compound  space group  case  theory  remark  result
hexagonal GaN  -  Ge_Ga-Li_Ga associate, charge 0, spin 1/2, about Cs symmetry, nucleus: N with 4 Ga at 1.94 to 1.96 Å, 2.99 Å from the atom with the most spin, mean of 2 alike  PBEsol on HSE06 geometries  -  ¹⁴N Fermi contact hyperfine constant 2.89 MHz; dipolar hyperfine coupling T of ¹⁴N (A∥ = A_iso + 2T) 2.71 MHz; ¹⁴N NQCC 0.25 MHz; Voronoi atomic spin population ρ 0.051 electrons
wurtzite AlN  -  Be_Al-V_Al associate, charge -1, spin 3/2, about Cs symmetry, nucleus: N with 3 Al at 1.85 to 1.86 Å, 3.47 Å from the atom with the most spin, mean of 2 alike  hybrid DFT (HSE06)  a state with opposed spins is lower; the ground state is unsure  ¹⁴N Fermi contact hyperfine constant 10.3 MHz; dipolar hyperfine coupling T of ¹⁴N (A∥ = A_iso + 2T) 8.47 MHz; ¹⁴N NQCC 3.53 MHz; nuclear quadrupole coupling asymmetry η 0.04; Voronoi atomic spin population ρ 0.547 electrons; PAW-sphere s spin population of the atom 0.018 electrons
BN  F-43m  C_N-O_N associate, charge +1, spin 1/2, about C1 symmetry, nucleus: N with 4 B at 1.56 to 1.59 Å, 2.5 Å from the atom with the most spin  PBEsol on HSE06 geometries  -  ¹⁴N Fermi contact hyperfine constant 4.67 MHz; dipolar hyperfine coupling T of ¹⁴N (A∥ = A_iso + 2T) 3.48 MHz; ¹⁴N NQCC 0.36 MHz; Voronoi atomic spin population ρ 0.056 electrons
B4 ZnO  -  Li_Zn-N_O associate, charge -1, spin 1/2, about C3v symmetry, nucleus: N with 3 Zn at 1.92 to 1.93 Å and 1 Li at 2.32 Å, part of the defect and with the most spin  r²SCAN on HSE06 geometries  in a test radical the isotropic part was over 25% off the all-electron value  ¹⁴N Fermi contact hyperfine constant 55.8 MHz; dipolar hyperfine coupling T of ¹⁴N (A∥ = A_iso + 2T) 37.2 MHz
sinoite (Si2N2O)  -  Al_Si-B_Si associate, charge -1, spin 1/2, about C1 symmetry, nucleus: N with 1 B at 1.62 Å, 1 Si at 1.77 Å and 1 Al at 1.90 Å, with the most spin  PBEsol on HSE06 geometries  -  ¹⁴N Fermi contact hyperfine constant 16.8 MHz; dipolar hyperfine coupling T of ¹⁴N (A∥ = A_iso + 2T) 30.2 MHz; ¹⁴N NQCC 3.35 MHz; Voronoi atomic spin population ρ 0.648 electrons
beta-Si3N4  -  C_N-Si_N associate, charge +1, spin 1/2, on the N site with 3 Si at a mean 1.73 Å and the N site with 3 Si at a mean 1.73 Å, about C1 symmetry, nucleus: N with 3 Si at 1.70 to 1.76 Å, 2.81 Å from the atom with the most spin  PBEsol on HSE06 geometries  this charge is never the stable one  ¹⁴N Fermi contact hyperfine constant 9.89 MHz; dipolar hyperfine coupling T of ¹⁴N (A∥ = A_iso + 2T) 5.24 MHz; ¹⁴N NQCC -1.57 MHz; Voronoi atomic spin population ρ 0.098 electrons
zircon-type ZrSiO4  -  N_O-P_Si associate, charge -1, spin 1/2, about C1 symmetry, nucleus: N with 1 P at 1.56 Å and 2 Zr at 2.11 to 2.21 Å, part of the defect, 4.37 Å from the atom with the most spin  PBEsol on HSE06 geometries  this charge is never the stable one  ¹⁴N Fermi contact hyperfine constant 0.57 MHz; dipolar hyperfine coupling T of ¹⁴N (A∥ = A_iso + 2T) 0.04 MHz; ¹⁴N NQCC 1.30 MHz; Voronoi atomic spin population ρ 0.001 electrons